Simulation summary

At the PBEsol on HSE06 geometries level, the complex formed by substitutional Sb and interstitial Si in diamond cubic Si (spin-1/2 center with charge 0, near-Cs symmetry) shows a total spin population on the Sb atoms of 0.32 electrons and a total spin population on the Si atoms of 0.68 electrons.